Simulation summary

Within r²SCAN+rVV10, an F atom (in C4F5; bonded to C; F-C 1.36 Å) of reacted hexafluorobutadiene (split into C4F5 (on Si) and F (on Si)) on Si(100)-(2×1):H with H–Si–Si–H dimers (at a coverage of 0.85/nm²) (remark: other products may be lower) is found to have a z − z(top heavy atom of the adsorbate-free surface) of 2.3 Å.
An O atom (bonded to 1 In, 1 Ga and 1 Zn; 3.59 Å from the defect) at an O vacancy (charge 0; the missing O was bonded to 2 Ga and 1 Zn; nearest metals Ga at 2.1 Å, Ga at 2.4 Å, Zn at 2.6 Å, In at 3.6 Å and In at 3.6 Å) in amorphous InGaZnO4 of low density (4.75 g/cm³) was studied in DFT-r2SCAN (remark: not checked against measurements; a learned potential made the glass; with the core hole its sign may differ), where its O 1s BE shift (initial state only) vs. mean O BE of the defect-free film equals -0.06 eV and its initial-state O 1s core-level shift (CLS) from the same atom's binding energy in the pristine structure equals -0.10 eV.
Within LC-ωPBE-D3(BJ)/SMD//B3LYP-D4, the aqueous reaction HF + SiH(NH2)2(NHSiH3) → SiH3(NH2) + SiHF(NH2)2 (undissociated molecules at 1 mol/L in pure water, no explicit solvent) (remark: checked against only a few measurements; the continuum hydrates HF too weakly) is found to have a reaction free energy at 25 °C of -79.2 kJ/mol.
Within rev-vdW-DF2, H atom adsorbed on the surface of a freestanding 1T-ZrSe2 monolayer (remark: depends on the cell's size; not checked against measurements) is found to have a binding energy of the free neutral atom to the sheet (positive if bound) of 1.64 eV.
The Ca_Ga-Va_N associate in wurtzite gallium nitride (space group P6_3mc) (N↑ − N↓ equivalent to 0 μB at q = +2 and 1 μB at q = +1) was studied in HISS (remark: such values missed their lab check), where its emission FWHM at 0 K for electron capture in charge state +2 equals 0.41 eV.
the gas-phase dissociation WO(NMe2) → W(NMe2) + O was studied in PBE0-D3(BJ)//ωB97X-D3(BJ) (remark: not checked against measurements), where its ΔE_diss(0 K) equals 7.38 eV.
One H2 molecule in hydrogenated a-SiCN containing 39 atom % H (Si36N22C28H54 supercell) (bottleneck of one simulation box, ring composition Si12C5N7, nearest atom of the unperturbed glass 1.75 Å from the center, minimum guest–host separation r(H···H) = 1.87 Å) was studied in PBE0-D3(BJ) on r²SCAN+rVV10 geometries (remark: not checked against measurements; the glass is a bond-switching model), where its permeation activation energy EP (maximum along the most favorable pathway through the glass, measured from the free gas) equals 0.55 eV and its diffusion barrier (highest point on the lowest-barrier path through the glass, relative to the lowest-energy site) equals 0.71 eV.
Within rev-vdW-DF2 on r²SCAN+rVV10 geometries, the reaction Si-CH3 + HF → Si-F + CH4 of one molecule with one Si-CH3 bond in hydrogenated amorphous silicon-carbon alloy (a-SiC:H) with 42 at.% H (model composition Si40C44H60) (at one representative 1.88 Å Si–C bond, attacked Si coordinated by 1 H and 3 C, leaving C by 3 H and 1 Si at 109°, 111° and 115° to that bond) (remark: not checked against measurements; the glass is a bond-switching model) is found to have a pre-reactive complex energy relative to the separated reactants (free molecule and empty glass) of 0.27 eV.
Within ωB97M-V//ωB97X-D3(BJ), gaseous CrMe2 (name: dimethylchromium) (remark: spin-contaminated) is found to have a Cr 3d contribution to the hole orbital after ionisation without geometry relaxation of 55 %, a Cr 4s contribution to the hole orbital after ionisation without geometry relaxation of 25 %, a C 2p contribution to the hole orbital after ionisation without geometry relaxation of 16 % and an rms radius of the orbital vacated by ionization without geometry relaxation of 1.4 Å.
The ligand transfer F* + AlCl(CH3)2 → Cl* + AlF(CH3)2, which hands Cl to a top Si atom (originally bonded to 3 O and 1 F) on α-cristobalite SiO2(101) with 4.9 F per nm² (1.63 nm² cell) was studied in RPBE//r²SCAN+rVV10 (remark: r2SCAN+rVV10 missed its lab check on barriers; a higher saddle may lie on the way; the by-product is still bonded; the saddle covers only part of the step), where its reverse reaction barrier with the products still adsorbed equals -0.01 eV.
the gas-phase dissociative ionization e⁻ + PMe2 → PMe⁺ + CH3 + 2 e⁻ was studied in ωB97M-V//ωB97X-D3(BJ) (remark: not checked against measurements), where its 0 K thermochemical limit for the reaction equals 11.62 eV.
An Al atom (bonded to O and 2 C, and to N of the surface) of intact adsorbed AlMe2(OiPr) on AlN(0001), with NH2 on three in four of the top Al atoms and NH3 on the rest (coverage 1.00 per nm²) was studied in PBEsol ΔSCF on r²SCAN+rVV10 geometries (remark: its lab check passed, but had no case like this; the slab has an unscreened polarization field; the slab's own field lowers the top's lines by roughly 0.55 eV against the substrate's; its calibration, in a metal, may not carry over), where its Al 2p3/2 BE (vs. E_vac of the adsorbate-free surface, one-point calibration to experiment) equals 76.63 eV.
Within PW6B95-D3(BJ)//ωB97X-D3(BJ), the gas-phase protolysis Si(CH3)3(N(CH3)2) + N2H4 → Si(CH3)2(N(CH3)2)(NHNH2) + CH4 (remark: the same calculation in ωB97M-V missed its lab check on activation energies) is found to have an enthalpy of activation at 298 K (singlet pathway, from separated reactants) of 188.3 kJ/mol.
Within HSE06 on r²SCAN geometries, an In atom (bonded to 5 O; 3.75 Å from the defect) at an O vacancy holding one H (charge -1; as H on metal; the missing O was bonded to 1 In, 2 Ga and 1 Zn; nearest metals Ga at 1.3 Å, In at 1.7 Å, Zn at 2.7 Å, Ga at 3.1 Å and Zn at 3.3 Å) in amorphous InGaZnO_x (In/Ga/Zn molar ratio 2/1/3) (remark: such values missed their lab check, which had only other elements; a learned potential made the glass; metals trap two of the electrons, and in HSE06 such forms are almost never as stable as charge +1) is found to have a ¹¹⁵In nuclear quadrupole coupling constant (C_Q) of -177 MHz.
The point defect Ta_Al in ordered Sc0.125Al0.875N (space group Cm) (ordered-alloy cell, site 2a, N coordination number 4, mean interatomic distance to these N atoms 1.91 Å) was studied in r²SCAN with HSE06 band edges (remark: spin-orbit coupling matters here, and is left out; less sure for a partly filled d or f shell; a charge may not be stable; the host's gap may be too narrow), where its (2−/−) charge transition level above the VBM equals 5.34 eV and its (2−/−) charge transition level below the CBM equals 0.01 eV.
Within DFT-r2SCAN, the Be_C-H_i associate in diamond (carbon) (charge -1, Cs symmetry, local vibrational mode: the highest of 3) is found to have a harmonic frequency shift on replacing the defect's hydrogen with deuterium of -761.9 1/cm and a harmonic isotopic frequency ratio ω_H/ωD (D substituted for the H atom of the defect) of 1.364.
Within RPBE, coherently strained Fe on Pt(100) (remark: the same calculation in r2SCAN+rVV10 missed its lab check on wetting) is found to have an energy per atom to add ML 1, referenced to strain-free bulk metal (negative if wetting) of -0.01 eV, a layer 2 addition energy per atom, relative to the equilibrium bulk metal of 0.05 eV, a layer 3 addition energy per atom, relative to the equilibrium bulk metal of -0.06 eV, a formation energy of the first monolayer per unit area, from the bulk metal and the bare substrate of -0.02 J m-2, a cohesive energy per atom of the first monolayer on the substrate, including film–substrate bonding, vs. free atoms (positive = bound) of 4.28 eV and an energy per atom for the first ML to go subsurface, under the outermost substrate layer of -0.89 eV.
the aqueous cleavage of the Ge-Ge bond of Ge(GeH3)(SiH3)(OH)-GeH3 (a cluster model of SiGe) by OH⁻ (3 further explicit waters, etchant at 1 mol/L, associative path) was studied in ωB97M-V/SMD//B3LYP-D4 (remark: this method missed its lab check; ωB97M-V's barriers for Ge and SiGe are far above those from measured etch rates), where its gas-phase electronic energy term in the Gibbs free energy barrier ΔG‡ at 25 °C equals -49.3 kJ/mol, its contribution of implicit solvation to the free energy of activation at 25 °C equals 79.6 kJ/mol, its zero-point energy contribution to the Gibbs free energy of activation at 25 °C equals -2.3 kJ/mol, its thermal enthalpy component of the free energy barrier at 25 °C equals -1.4 kJ/mol and its entropic contribution (−TΔS‡) to the Gibbs free energy of activation at 25 °C equals 56.5 kJ/mol.
Within RPBE//r²SCAN+rVV10, the reaction NH2* + H* → NH* + H2(g) (elimination from an adsorbed fragment; the group's H leaves with the other site's H) at two neighbouring top atoms (In-NH2 and In-H) on InN(0001) with H background coverage around the reaction site (H coverage of 3/4 monolayer, surface supercell of 1.30 nm²) (remark: not checked against measurements; the surface rearranged as it relaxed) is found to have a reaction energy ΔEr to the isolated products of 0.92 eV, a reaction energy to the adsorbed products, before desorption of 0.95 eV and an energy of desorption of the gaseous product of -0.03 eV.
one Y atom on free-standing pristine monolayer 1T-PtS2 (where it lands) was studied in r²SCAN+rVV10, where its QTAIM charge of Y equals 1.89 e, its site-projected moment of Y (Hirshfeld scheme) equals 0.02 μ_B, its spin moment of the whole cell (N↑ − N↓) equals 1 μ_B, its shortest Y–S interatomic distance equals 2.52 Å and its shortest Y–Pt interatomic distance equals 2.83 Å.
the transfer of one hydrogen atom from adsorbed Mo(NH)Cl3 to the Mo/N-terminated β-Mo2N(001) surface to leave adsorbed MoNCl3 was studied in RPBE//rev-vdW-DF2 (remark: this method puts whole depositions too far uphill; the program warned about an electronic state), where its ΔE_rxn (species adsorbed separately) equals -0.08 eV.
Within DFT-r2SCAN, W-for-Al substitution at the Σ5 (310)[001] symmetric tilt grain boundary in RhAl of CsCl type (substituted for Al where the boundary is most open, one solute atom per 0.84 nm² of grain boundary) (remark: not checked against measurements) is found to have a segregation energy E_seg (zero: solute substituting in bulk RhAl, negative: bound) of -1.47 eV.
Within r²SCAN+rVV10, Ru_2/(2×1)-O/W(110) (θ_O = 0.5 ML, O at 3-fold hollow sites) (lowest-energy configuration found, surface reaction allowed) (remark: it reacts with the surface, and a lower structure may well be missing) is found to have a shortest Ru-Ru bond length in the cluster of 2.78 Å, a d_min to surface O of 1.94 Å, a net Bader charge of the cluster of -0.50 e, a Hirshfeld-partitioned net spin moment on the supported cluster of 1.4 μ_B and a cluster–substrate binding energy excluding the relaxation of the detached cluster (positive = bound) of 8.74 eV.
Within DFT-r2SCAN, a Si vacancy near the SiO2/Si0.75Ge0.25(001) interface (Si0.75Ge0.25 strained to Si) (0.6 Å into the Si0.75Ge0.25 from interface 2, at a site bonded to 2 O + 2 Si, Fermi level at the VBM of Si0.75Ge0.25, against Si) (remark: one site in one model; includes a wider rearrangement of the stack; not converged with the cell's size; not checked against measurements) is found to have a formation energy for a defect charge of +1 of 2.48 eV, a formation energy for a defect charge of 0 of 2.23 eV, a formation energy for a defect charge of -1 of 3.51 eV and a formation energy for a defect charge of -2 of 3.99 eV.